r2SCAN gives V₃N₂ (vanadium nitride) [R3̄c, No. 167] a calculated density of 6.18 g/cm^3, a signed distance to the hull of all other phases (positive above) of 46 meV atom⁻¹, a cohesive energy (E_coh) of 5.86 eV per atom and a DOS at EF of 0.70 per eV per atom.
r2SCAN predicts that AgZn₃GaS₅ (silver zinc gallium sulfide) [P1, No. 1] has a cell volume per atom of 20.4 Å^3/atom.
PBEsol, from the optical spectrum predicts that ordered TbGe₀.₅Si₀.₅ [Amm2, No. 38] (wavelength: 633, thickness: 10) has a ħω_p (Drude) of 3.70 eV.
r2SCAN gives HfTe₂ (hafnium ditelluride) [P3̄m1, No. 164] a minimum plasma frequency over polarization directions of 0.79 eV, a ratio of the second-largest to the largest principal plasma energy of 1, an integrated solar absorptance A_sol of an optically flat surface of 56 %, a T_vis (daylight, 10 nm thick film) of 50 %, a localised surface plasmon Q factor (−ε1/ε2) for 633 nm light of 0.33 and a reflectance R at λ = 633 nm of 54 %.
r2SCAN predicts that AlSiTe [R3̄m, No. 166] has a calculated bandgap of 1.33 eV.
r²SCAN, from the optical spectrum predicts that Ta₅Ge₃ (tantalum germanide) [I4/mcm, No. 140] has a ħω_p (Drude) of 2.55 eV.
r2SCAN predicts that Ba3Lu2O6 [Cmce] has a formation energy from the elements of -3.27 eV per atom.
HSE06 gives BeSnSb2 [I-42d] an electron complexity factor (HSE06) of 2.4, a minimum eigenvalue of the electron effective mass tensor at the HSE06 level of 0.22 m0, a largest principal electron effective mass (HSE06) of 0.76 m0, a minimum vertical separation between the two lowest conduction bands near the CBM (HSE06) of 0.00 eV, an assured Fermi surface complexity factor for electrons from HSE06 of 2.4 and an assured m*_DOS,e (HSE06) of 0.52 m0.
r²SCAN+U gives NiMn₂V₃(AsO₄)₆ [R3, No. 146] a calculated density of 4.02 g/cm^3 and a signed distance to the hull of all other phases (positive above) of 55 meV atom⁻¹.
derived from AMSET without the carriers' screening of phonons (r²SCAN's bands fitted to HSE06's, with spin-orbit coupling), and from the phonons' Boltzmann equation (r²SCAN) predicts that GeS₂ (germanium(IV) sulfide) [I4̄2d, No. 122] has a maximum n-type thermoelectric figure of merit at 300 K using the computed κL of 0.0242.
r²SCAN+rVV10 predicts that SnSiTe₃ [C2/m, No. 12] has a calculated bandgap of 0.20 eV.
TASK gives Nd2Pt2O7 [Fd-3m] (remark: 4f levels left out) a calculated difference between the minimum direct gap and the fundamental gap with the TASK functional of 0.39 eV.
r²SCAN+U predicts that LaFe3(BO3)4 [R32] has a calculated density of 4.36 g/cm^3 and a signed distance to the hull of all other phases (positive above) of 15 meV atom⁻¹.
r²SCAN+U gives Mg₂V₄O₉ (magnesium vanadium oxide) [P1̄, No. 2] a formation energy from the elements of -2.64 eV per atom.
r²SCAN+rVV10 with independent particles and r²SCAN+rVV10's gap, at long wavelengths predicts that KAlSb4 [Pnma] (gap: own, wavelength: 589, thickness: 500) has a long-wavelength refractive index (IPA) of 3.54 and an IPA birefringence Δn(0) in the static limit of 0.360.
HSE06 gives diamond (carbon) a formation energy from the elements of 0.06 eV per atom. In experiments on it, the formation enthalpy is 1.9 kJ/mol (diamond).
LDA predicts that the (110) face of Ti₆IrGa intermetallic [Pm3̄, No. 200] has an E_surf of 2.35 J/m^2.
r2SCAN gives Cu₂PSe₃ [Imm2, No. 44] a current spin polarization P (majority minus minority) of 0.00 %, an ωp,min over all directions of 0.91 eV, an ωp (maximum over directions) of 4.80 eV, a ρλ product of 42.1 10⁻¹⁶ Ω m², a resistivity–mean free path product along the most favorable axis of 18.2 10⁻¹⁶ Ω m² and a ρλ figure of merit along the least favorable axis of 140.9 10⁻¹⁶ Ω m².
r2SCAN gives Tb₃PdGe₃ (terbium palladium germanide) [C2/m, No. 12] a formation energy from the elements of -1.02 eV per atom.
r²SCAN+rVV10 gives MnCuGa intermetallic [P6₃/mmc, No. 194] a calculated density of 7.68 g/cm^3, a signed distance to the hull of all other phases (positive above) of 1 meV atom⁻¹, a cohesive energy (E_coh) of 3.74 eV per atom and a DOS at EF of 0.28 per eV per atom.
r²SCAN+U gives NdMnO₄ (neodymium manganese oxide) [I4₁/amd, No. 141] a modulus of elasticity in shear of 40 GPa and a tensile modulus of 110 GPa.
DD-r²SCANH with spin-orbit coupling gives RuMo₂Se₄ (ruthenium molybdenum selenide) [P1̄, No. 2] a calculated bandgap of 0.71 eV. As measured, RuMo2Se4 (Chevrel phase, R-3) has a band gap of 1.3 eV.
r²SCAN+rVV10 gives ordered ZnSe₀.₇₅S₀.₂₅ [R3m, No. 160] a cell volume per atom of 21.6 Å^3/atom.
the Boltzmann equation for a metal (r²SCAN, scaled by Ziman's formula, with PBEsol's spin-orbit correction) predicts that LuZr₂N₃ (lutetium zirconium nitride) [Immm, No. 71] has a phonon contribution to the resistivity at 77 K from Ziman's formula with the r2SCAN functional and any spin-orbit coupling (SOC) correction of 1.28 micro-ohm cm.
r2SCAN gives the (112) face of MnFe₆Si (manganese iron silicide) [Cmmm, No. 65] an E_surf of 2.45 J/m^2.
r2SCAN predicts that ordered ScSe₀.₈S₀.₂ [I4/m, No. 87] has a calculated density of 4.78 g/cm^3, a signed distance to the hull of all other phases (positive above) of 36 meV atom⁻¹, a cohesive energy (E_coh) of 5.19 eV per atom and a DOS at EF of 0.38 per eV per atom.
r²SCAN with the coupling to phonons gives Cu₂ZrGa intermetallic [Fm3̄m, No. 225] (spin-orbit: if heavy) a Sommerfeld coefficient γ (r2SCAN, SOC-corrected where applicable) of 4.07 mJ/(mol K²).
r²SCAN+rVV10 predicts that ordered In₀.₁₂₅Ga₀.₈₇₅As [F4̄3m, No. 216] has a calculated density of 5.38 g/cm^3, a signed distance to the hull of all other phases (positive above) of 15 meV atom⁻¹ and a cohesive energy (E_coh) of 3.44 eV per atom.
r²SCANh predicts that chalcopyrite ZGP [I4̄2d, No. 122] has a calculated bandgap of 1.92 eV. Experimentally, it has a band gap of 2.2 eV (chalcopyrite, 0 K, direct).
r2SCAN gives the (112̄1) face of Sc₂Fe₃Al intermetallic [P6₃/mmc, No. 194] an E_surf of 1.98 J/m^2.
r²SCAN+rVV10 gives TbSCl [P21/c] (remark: 4f moments left out) a net spin moment of 0.00 μB per atom.
r2SCAN predicts that EuGd₂Te₄ (europium gadolinium telluride) [P2/m, No. 10] has a formation energy from the elements of -1.74 eV per atom.